Simulation summary

Task: estimate the r2SCAN meta-GGA result for Pt7Sc in I4/mmm, No. 139.
Answer: volume 16 Å3/atom